[r2SCAN] GaAs (gallium arsenide) (F-43m, #216), ordered alloy formed by replacing 1 out of every 8 Ga atoms with Sn, neutral Ga7SnAs8 cell of symmetry F-43m, in tension along [111], other stresses relaxed: minimum Ga–As distance at maximum stress among atoms that are neighbors in the unstrained crystal = 2.47 Å, largest separation of initially neighbouring gallium and arsenic atoms at the highest stress reached = 2.95 Å, minimum Sn–As distance at maximum stress among atoms that are neighbors in the unstrained crystal = 2.65 Å, largest separation of initially neighbouring tin and arsenic atoms at the highest stress reached = 2.94 Å